Computed values

F_O in orthorhombic Hf₀.₅Zr₀.₅O₂ between TiN(111) electrodes with 5.6 extra O per nm², 1.3 Å from the electrode's outer plane at interface 2, at a site bonded to 3 Ti + 1 Zr, 6.3×10¹³ per cm²; LAK (remark: one site in one model; the oxide holds a little charge at the Fermi level; only its sign was checked against measurements); shift in electron barrier height (positive if the EWF increases): -0.06 eV
Lu-doped wurtzite AlN with Lu on 8.33% of cation sites, stress-free, one quasi-random Al44Lu4N48 cell, single domain; PBEsol (remark: the same calculation in r2SCAN+rVV10 missed its lab check); d33: 8.5 pm/V; d31: -3.5 pm/V; d15: -3.2 pm/V; d33,f (clamped film, along c): 5.87 pm/V
free-standing monolayer 1H-MoS₂ with a 21.8°, Mo-Mo-bonded 5-7 tilt boundary and one adsorbed Sn atom, at the transition state for passing through; r2SCAN+rVV10; distance from the sheet's mid-plane: 0.00 Å; atoms-in-molecules (AIM) charge on Sn: 0.72 e; Hirshfeld-partitioned spin magnetization on Sn: 0.02 μ_B; total magnetization: 0 μ_B; minimum Sn–S separation: 2.51 Å; minimum Sn–Mo separation: 2.52 Å
two-atom system of uncharged Sr and Xe in free space, lowest electronic state found, relative to the separate atoms; scalar-relativistic MP2 (remark: not checked against measurements); interatomic potential at 4 Å: 0.051 eV; interatomic potential at 4.4 Å: 0.000 eV
cyclo[C(CCH3)CHCH(O)CHCH] adsorbed on Ru(10-11); rev-vdW-DF2; q_ads (Bader): -1.14 e; ΔWF on adsorption, 0.93 nm² per adsorbate: -0.95 eV; top harmonic vibrational frequency of the adsorbed species: 3066 cm⁻¹
a-HfO₂ with an OH site density of 6.7 sites/nm², reaction O-H* + HfCp2Cl2 → O-Hf(C5H5)2Cl* + HCl (HfCp2Cl2 = dichlorobis(cyclopentadienyl)hafnium) at a full inhibitor layer of acetylacetone (enol) (bound by Hacac + OH* → C5H7O2* + H2O; 3.3 per nm²), less one molecule per cell,, 1.19 nm² cell; ωB97M-V//r2SCAN+rVV10 (remark: not checked against measurements; a spectator ligand has slipped on or left its metal; one patch of a glass that a learned potential made); overall energy change of reaction from isolated reactants to isolated products: 2.60 eV
orthorhombic lutetium monosilicide (Cmcm, #63), Si monovacancy; r2SCAN + dilute-defect thermodynamics (remark: this method missed its lab check on diffusion in compounds); effective formation energy at 300 °C in the stoichiometric crystal: 2.11 eV; Arrhenius formation energy at 300 °C in Lu-rich material (0.2 at.% excess Lu): 0.00 eV; Arrhenius formation energy at 300 °C in Si-rich material (0.2 at.% excess Si): 3.56 eV
gas-phase negative ion formation via e⁻ + POF₃ → POF₂⁻ + F; ωB97M-V//ωB97X-D3(BJ) (remark: not checked against measurements); 0 K thermochemical limit for the reaction: 2.69 eV
aqueous conversion of [Hg(OH)2(H2O)] (T-shaped, singlet) to [Hg(OH)2] (linear, singlet), balanced by liquid water; ωB97M-V/SMD//B3LYP-D4 with 12 explicit outer waters and a learned potential's vibrations (remark: not checked against measurements; unsure by about 10 kJ/mol); standard Gibbs free energy change at 25 °C: 4.0 kJ/mol
aqueous oxidation of the Si-Si bond of Si(SiH3)(OH)2-SiH3 (a cluster model of silicon) by H2O2 with F⁻, 3 further explicit waters, etchant at 1 mol/L, its parts already together, multistep oxidation; r2SCAN-D4/SMD//B3LYP-D4 (remark: this method missed its lab check); activation free energy at 25 °C (largest rise from the reactants or any earlier minimum): 44.5 kJ/mol; per-bond log10 TST rate (rate in s⁻¹) for 1 M preassociated etchant at T = 25 °C: 5.0
amorphous In-Zn oxide (In:Zn = 1:3), O atom (bonded to 1 In and 3 Zn; 2.85 Å from the defect) at an O vacancy holding one H (charge -1; as H on metal; the missing O was bonded to 4 Zn; nearest metals Zn at 1.3 Å, Zn at 1.7 Å, Zn at 1.7 Å, Zn at 2.8 Å and In at 3.3 Å); LAK on r2SCAN geometries (remark: such values missed their lab check; a learned potential made the glass; it may ionize in a larger cell; metals trap two of the electrons, and in HSE06 such forms are almost never as stable as charge +1; includes a lasting rearrangement of the glass); ¹⁷O quadrupole coupling constant (C_Q): 2.19 MHz
H at an interstitial site in amorphous In-Ga-Zn oxide (In:Ga:Zn = 2:1:3 at. ratio), charge +1, as a hydroxyl whose O is bonded to Zn at 2.12 Å, In at 2.18 Å, In at 2.19 Å, with the next O 1.77 Å from H; r2SCAN (remark: a learned potential made the glass; this method's wavenumbers just missed their lab check); calculated harmonic O-H stretch frequency: 3142 cm⁻¹; O-H bond length: 0.996 Å; net atomic charge of H from Bader analysis: 0.62 e
a-Ta₂O₅ with an OH site density of 4.7 sites/nm², reaction O-H* + Ru(EtCp)2 → O-Ru(EtCp)* + EtCpH (Ru(EtCp)2 = bis(ethylcyclopentadienyl)ruthenium) at a full inhibitor layer of (dimethylamino)trimethylsilane (bound by SiMe3(NMe2) + H* → SiC3H9* + C2H7N; 3.9 per nm²), less one molecule per cell,, 1.27 nm² cell, gas at 10 Pa; transition-state theory on ωB97M-V//r2SCAN+rVV10 (remark: not checked against measurements; crowded by its periodic images; one patch of a glass that a learned potential made; the slab has a lower form; with estimated vibrations); Arrhenius Ea of the reaction from the adsorbed state at 250 °C: 2.68 eV; log10 of the first-order rate constant for reaction of the adsorbed species, in s⁻¹, at 250 °C: -13.8
tetragonal tungsten disilicide (I4/mmm, #139), Co diffusion by exchange with a vacancy, on W's site, paired with a vacancy of W; optB86b-vdW on r2SCAN geometries (remark: not checked against measurements; may not be converged with the cell's size); Eb(solute–vacancy), with Eb > 0 for attraction: 0.24 eV
hexagonal tantalum nitride (P-6m2, #187), (11-20) cleavage, WC-type structure, with a stepped cut in a cell of 2.88 × 10.17 Å; r2SCAN+rVV10 on r2SCAN geometries (remark: not checked against measurements; r2SCAN probably overstates the clean faces' magnetism); relaxed work of separation W_sep for the lowest-energy structure found with r2SCAN (both surfaces combined): 7.31 J/m2
alpha-quartz SiO2 (P3221), interstitial C, charge +1, spin 1/2, about C1 symmetry, nucleus: O with 2 Si at 1.58 to 1.63 Å, 3.57 Å from the atom with the most spin; HSE06 (remark: a lower, rearranged state exists); principal component of A(¹⁷O) with the smallest absolute value: -3.07 MHz; intermediate-magnitude principal value of the ¹⁷O hyperfine tensor: -3.22 MHz; principal component of A(¹⁷O) with the largest absolute value: -17.6 MHz; core-polarization contribution to the ¹⁷O isotropic hyperfine coupling constant: 3.68 MHz